Calculated properties

crystal; symmetry; functional; remark; BaZnCdGa₂–BaLiCdGa₂ mixing energy (Imm2 endmembers as reference) [meV atom⁻¹]
Ba₃LiZn₂Cd₃Ga₆; #5; HSE06; doubtful: it includes the strain energy of another functional's geometry; -0.532